Simulation summary

Crystal	Space group	Functional	Average distance from the Ga site to its 6 nearest neighbors [Å]
Ga2 Ge1 Sb2 Sn1 Te8	Pm, No. 6	r2SCAN+rVV10	2.981
Ga5 Te6	C2/m, No. 12	PBEsol	2.862
Au2 Ga1 La1 O4	C2/m, No. 12	HSE06	2.076
ordered In0.6Ga0.4N	C2/m, No. 12	r2SCAN	2.186
Bi2 Ga1 Sb1 Te6	Pm, No. 6	r2SCAN+rVV10	2.977
ordered Ga2Te0.5Se2.5	C2, No. 5	PBEsol	2.643
Ag2 Al1 Ga1 O4	P2/m, No. 10	HSE06	1.988
Ga1 In1 N4 Sc2	P2/m, No. 10	PBEsol	2.210
Ga1 In1 O8 Ta2	Cm, No. 8	HSE06	2.048